When the gas-phase reaction BH2I → BHI + H is calculated with a collision-limit estimate on r2SCAN-D4//PBE0-D3(BJ) with Lindemann falloff (remark: not checked against measurements), the lg(k<sub>upper</sub> / s⁻¹) at 300 °C, 100 Pa of N<sub>2</sub> is -25.4.
When a C atom (bonded to 3 H and O; one of 3 alike) of intact adsorbed Al(OMe)3 on α-cristobalite SiO<sub>2</sub>(101) surface with 4.9 single silanol groups per nm² (surface concentration Γ = 0.61 nm⁻²) is calculated with r2SCAN ΔSCF on r2SCAN+rVV10 geometries (remark: not checked against measurements), the core-level C 1s binding-energy shift (relative to C bonded to 3 H and O in gaseous Al(OMe)3) is -0.39 eV, the initial-state part of the C 1s shift (relative to C bonded to 3 H and O in gaseous Al(OMe)3) is 0.22 eV and the final-state (screening) part of the C 1s shift (relative to C bonded to 3 H and O in gaseous Al(OMe)3) is -0.61 eV.
We ran DD-r2SCAN on Ge on N's site in wurtzite GaN in P63mc (net spin 1 μB at charge +4 and 2 μB at charge +3, in a metastable form at charge +4) (remark: it has rearranged away from the named sites; one charge is never the lowest (negative U); the same atoms are lower as another defect; the spin is unsure; one vibration describes it poorly; such barriers missed their lab check, and real ones can be far lower) and found that its classical activation energy for hole capture at charge +3, from the CC diagram is 0.12 eV.
When gaseous GaMe2(iBu) is calculated with PBE0-D3(BJ), the molecular dipole moment is 0.15 D, the highest occupied molecular orbital (HOMO) energy is -7.01 eV, the theoretical ΔE<sub>HOMO</sub>-LUMO is 6.50 eV, the zero point energy is 504.0 kJ mol⁻¹, the standard molar entropy at 298 K is 457 J/(mol K) and the harmonic frequency of the mode with the highest IR intensity is 3113 cm-1.